Simulation summary

Calculations on wurtzite AlN co-doped with Zn (8.33% of cation sites) and Si (8.33% of cation sites) ((0001) film, εxx = εyy = +2%, single SQS cell (Al40Zn4Si4N48)) with LDA (remark: not checked against measurements) yield a longitudinal acoustic velocity along c (open circuit) of 10.03 km s⁻¹.